formula & system & method & remark & result \\
\hline
H-terminated Ge(110) except at the reaction site & reaction SbCl3(g) → SbCl2* + Cl* (dissociative adsorption) at two bonded surface atoms (bare Ge and bare Ge), 1.36 nm² surface cell & HSE06-D3(BJ)//r²SCAN+rVV10 & not checked against measurements & adsorption energy before reaction (negative if bound) -0.77 eV; reaction energy (from the separated reactants to the product) -2.31 eV \\
SiO$_2$(101) (α-cristobalite, 4.9 single silanols/nm²) & reaction Al-O-H* + SiCl4 → Al-O-SiCl3* + HCl (next cycle's ligand exchange; following O-H* + AlMe3 → O-AlMe2* + CH4 and then O-AlMe2* + H2O → O-AlMe(OH)* + CH4 and then O-AlMe(OH)* + H2O → O-Al(OH)2* + CH4; the grafted Al is bonded to one O and one OH of the surface), 1.63 nm² supercell & r²SCAN+rVV10 & not checked against measurements; the starting surface has a lower form & adsorption energy before reaction (negative if bound) -0.50 eV; reaction energy (from the separated reactants to the separated products) -0.79 eV; reaction energy (from the separated reactants to the adsorbed products, before desorption) -1.09 eV; desorption energy of the gaseous product 0.30 eV \\
MgCl$_2$ (10-14) surface & ligand transfer Cl* + Si(CH3)3(NMe2) → NMe2* + SiCl(CH3)3, which hands NMe2 to a top Mg atom (originally bonded to 5 Cl), 1.56 nm² surface cell & r²SCAN+rVV10 & not checked against measurements & adsorption energy before reaction (negative if bound) -1.05 eV; reaction energy (from the separated reactants to the separated products) 0.43 eV; reaction energy (from the separated reactants to the adsorbed products, before desorption) 1.11 eV \\
(100) surface of Si$_{0.5}$Ge$_{0.5}$ whose dimers each carry OH on silicon and H on germanium, on alternate sides of the row & etch step (*Ge)2(*GeH)Si(OH) + H2O(g) → (*Ge)2Si(OH)2 + *GeH2 (H2O breaking the Si-Ge dimer bond), cleavage of the 2.46 Å bond of the Si initially coordinated by O at 1.66 Å and Ge at 2.39, 2.39 and 2.46 Å, cell area 1.22 nm² & RPBE//r²SCAN+rVV10 & not checked against measurements; one random arrangement of the alloy & adsorption energy before reaction (negative if bound) -0.28 eV; reaction energy (from the separated reactants to the product) -0.27 eV; reaction energy (from the separated reactants to the product, at the best site found) -0.36 eV \\
hydroxylated m-HfO$_2$(-111) with 2.3 terminal and 2.3 bridging OH groups per nm² & reaction O-H* + Fe(iPr-amd)2 → O-Fe(iPr-amd)* + HiPr-amd (first ligand exchange; iPr-amd = N,N'-diisopropylacetamidinato), 1.31 nm² surface cell & RPBE//r²SCAN+rVV10 & not checked against measurements & adsorption energy before reaction (negative if bound) 1.87 eV; reaction energy (from the separated reactants to the separated products) -0.11 eV; reaction energy (from the separated reactants to the separated products, at the best site found) 0.70 eV; reaction energy (from the separated reactants to the adsorbed products, before desorption) 1.44 eV; desorption energy of the gaseous product -1.54 eV \\
H-terminated Si(100)-(2×1) with one H per dimer atom & reaction Si-H* + Ti(C5Me5)(OMe)3 → Si-Ti(C5Me5)(OMe)2* + MeOH (ligand exchange on a hydrogen-ended surface), 1.18 nm² supercell & rev-vdW-DF2//r²SCAN+rVV10 & not checked against measurements & adsorption energy before reaction (negative if bound) -0.71 eV; reaction energy (from the separated reactants to the separated products) 0.55 eV; reaction energy (from the separated reactants to the separated products, at the best site found) 0.31 eV; reaction energy (from the separated reactants to the adsorbed products, before desorption) 0.41 eV; desorption energy of the gaseous product 0.14 eV \\
β-phase Si$_3$N$_4$ (0001) surface functionalized with OH at 6.0 groups/nm² and NH at 6.0 groups/nm² & etch step (*N)2(*NH)SiF + HF(g) → (*N)2SiF2···*NH2 (HF adding across the Si-N back bond (to *NH), with a neighbouring group of the surface as the proton's relay), 1.50 nm² surface cell & rev-vdW-DF2//r²SCAN+rVV10 & not checked against measurements; the surface is metastable, as it has a lower form & adsorption energy before reaction (negative if bound) -0.58 eV \\
GaN(0001), with three F for every four top Ga atoms & ligand transfer F* + Hhfac → hfac* + HF, which hands hfac to a top Ga atom (originally bonded to 3 N and 3 F), 1.40 nm² cell & r²SCAN+rVV10 & not checked against measurements; other bonds change too; the polar slab has an unscreened field & adsorption energy before reaction (negative if bound) -2.09 eV; reaction energy (from the separated reactants to the separated products) -1.24 eV; reaction energy (from the separated reactants to the adsorbed products, before desorption) -2.72 eV; desorption energy of the gaseous product 1.48 eV \\
InN (10-10) surface, otherwise clean & reaction AlCl3(g) + NH2* → NH(AlCl2)* + HCl(g) (exchange with a surface group; the two bonds swap partners) at a surface In atom, with an H-terminated N neighbour, 1.61 nm² supercell & RPBE//r²SCAN+rVV10 & not checked against measurements; the surface rearranged as it relaxed & adsorption energy before reaction (negative if bound) -2.31 eV \\
clean GaAs (110) facet & reaction Zn(C2H5)2(g) → ZnC2H5* + C2H5* (dissociative adsorption; ZnC2H5 goes to the As atom and C2H5 to the Ga atom) at two top atoms that face each other across a trough (bare Ga and bare As), 1.35 nm² surface cell & ωB97M-V//r²SCAN+rVV10 & not checked against measurements & adsorption energy before reaction (negative if bound) -0.97 eV; reaction energy (from the separated reactants to the product) -1.11 eV \\
clean β2(2×4) reconstruction of InAs(001) & reaction Zn(C2H5)2(g) → ZnC2H5* + C2H5* (dissociative adsorption; ZnC2H5 goes to the As atom and C2H5 to the In atom) at a threefold atom at the trench's edge and the dimer atom that it bears (bare In and bare As), 2.96 nm² surface cell & RPBE//r²SCAN+rVV10 & not checked against measurements & adsorption energy before reaction (negative if bound) 0.34 eV; reaction energy (from the separated reactants to the product) -0.39 eV \\
clean α-Al$_2$O$_3$(0001) surface & reaction Si2Cl6 → SiCl3* + SiCl3* (dissociative adsorption; SiCl3 = trichlorosilyl), 1.37 nm² surface cell & HSE06-D3(BJ)//r²SCAN+rVV10 & not checked against measurements & adsorption energy before reaction (negative if bound) -1.30 eV; reaction energy (from the separated reactants to the product) -2.62 eV \\
clean GaN(10-10) with one Mg atom substituted at the nearest same-type surface site not bonded to the reaction site & reaction Ga(CH3)3(g) → Ga(CH3)2* + CH3* (dissociative adsorption; Ga(CH3)2 goes to the N atom and CH3 to the Ga atom) at two bonded surface atoms (bare Ga and bare N), 1.32 nm² surface cell & rev-vdW-DF2//r²SCAN+rVV10 & not checked against measurements & adsorption energy before reaction (negative if bound) -1.53 eV; reaction energy (from the separated reactants to the product) -2.15 eV \\
hydroxylated In$_2$O$_3$ (bixbyite) (111), 3.4 bridging OH/nm^2 & reaction O-InMe(dmp)* + H2O → O-In(OH)(dmp)* + CH4 (co-reactant's ligand exchange; following O-H* + InMe2(dmp) → O-InMe(dmp)* + CH4; the grafted In is bonded to one O and one OH of the surface; dmp = 3-dimethylaminopropyl), 1.78 nm² surface cell & ωB97M-V//r²SCAN+rVV10 & not checked against measurements & adsorption energy before reaction (negative if bound) -1.08 eV; reaction energy (from the separated reactants to the separated products) -0.64 eV; reaction energy (from the separated reactants to the separated products, at the best site found) -0.87 eV; reaction energy (from the separated reactants to the adsorbed products, before desorption) -0.90 eV; desorption energy of the gaseous product 0.25 eV \\
TiN(111) where the next N layer is entirely NH & reaction N-H* + BCl3 → N-BCl2* + HCl (first ligand exchange), 0.93 nm² surface cell & r²SCAN+rVV10 & not checked against measurements; that state lies past the path's highest saddle & adsorption energy before reaction (negative if bound) -1.02 eV \\